DFT results

With PBEsol, we obtain for CsICl6 [R-3] (-4.5% biaxial strain in the (0001) plane, other dimensions held) an electron band mass of 1.09 m_0. With r²SCAN+D3(BJ), we obtain for CdI2-type YbI2 [P-3m1] (remark: doubtful: two programs disagree under rVV10) an electron band mass of 0.53 m_0. Calculations on Li3CuCl4 [R3m, no. 160] with WC yield an electron band mass of 0.43 m_0. Calculations on Li2AgF3 [P-3m1] (at 3 GPa) with LAK (remark: doubtful: the cell isn't fully relaxed) yield an electron band mass of 1.17 m_0. With PBEsol, we obtain for MgSiS3 [C2/c, no. 15] an electron band mass of 0.43 m_0. With r2SCAN, we obtain for AgAlS2 [Pna2_1, no. 33] (+3% axial strain along [001] at fixed cross-section) an electron band mass of 0.24 m_0. With rev-vdW-DF2, we obtain for AgAuAl2O4 [C2, no. 5] an electron band mass of 0.66 m_0. With r2SCAN, we obtain for K2Cd2STeSe [Cm, no. 8] an electron band mass of 0.23 m_0. Calculations on ScAgTeSe [P2/m] with r2SCAN yield an electron band mass of 0.36 m_0. With r²SCAN+rVV10, we obtain for Hf3PtS6Se2 [C2/m, no. 12] an electron band mass of 0.56 m_0. Calculations on PbGeTeO6 [P312] with TASK yield an electron band mass of 0.48 m_0. Calculations on Mg2NiO3 [P-3m1, no. 164] with r2SCAN yield an electron band mass of 1.61 m_0. With r2SCAN, we obtain for Cs2LuScSe4 [R-3m, no. 166] an electron band mass of 0.64 m_0. Calculations on PdHgF6 [R-3, no. 148] with r2SCAN yield an electron band mass of 2.73 m_0. With r2SCAN, we obtain for MgVO2 [C2/m, no. 12] an electron band mass of 1.20 m_0. With rev-vdW-DF2, we obtain for ordered Ga0.625Al0.375Se0.875S0.125 [P3m1, no. 156] (external pressure of 2 GPa) (remark: doubtful) an electron band mass of 0.50 m_0. With r2SCAN, we obtain for Sr2Nb2O7 [Cmc2_1, no. 36] ((001)-plane biaxial strain: -4.5%) an electron band mass of 1.76 m_0. Calculations on Cd6SSeTe4 [P3m1, no. 156] with PBEsol (remark: doubtful: the gap is so narrow that the bands may be inverted) yield an electron band mass of 0.05 m_0. With HSE06, we obtain for Sn2H2Cl4 [P2_1/c, no. 14] (remark: doubtful) an electron band mass of 1.44 m_0. With WC, we obtain for CdSiP2 [I-42d] an electron band mass of 0.34 m_0. With r2SCAN, we obtain for Cu2HfSSe2 [C2/m, no. 12] an electron band mass of 0.93 m_0. With LDA, we obtain for fluorite CaF2 ((110)-plane biaxial strain: +3%) an electron band mass of 0.54 m_0. Calculations on AgAlO2 [P63/mmc] (+4.5% shear strain between [0001] and [11-20]) with r2SCAN yield an electron band mass of 0.52 m_0. Calculations on orthorhombic LaTaO4 with r2SCAN yield an electron band mass of 1.52 m_0. Calculations on Cu3P [Pm-3m] with WC yield an electron band mass of 0.28 m_0. Calculations on NaAlO2 [P6_3/mmc, no. 194] (with the lattice vectors of AgAlO2) with WC yield an electron band mass of 0.37 m_0. With r2SCAN, we obtain for SrCa2MoN4 [Pmn2_1, no. 31] (external pressure of 2 GPa) an electron band mass of 0.90 m_0. Calculations on GaAl5P4As2 [Cm, no. 8] ((001)-plane biaxial strain: +2%) with r²SCAN+rVV10 yield an electron band mass of 0.27 m_0. Calculations on 2H-WSe2 [P63/mmc] with mTASK (remark: doubtful) yield an electron band mass of 0.55 m_0. With PBEsol, we obtain for ordered AcLu2O4I0.5Br0.5 [I4/mmm, no. 139] an electron band mass of 0.30 m_0. With LDA, we obtain for C14H12Cl6Si2 [P-1, no. 2] (external pressure of 0.5 GPa) (remark: doubtful) an electron band mass of 2.08 m_0. With HSE06+D3, we obtain for N [P63/mmc] (-1% biaxial strain in the (0001) plane) an electron band mass of 1.54 m_0.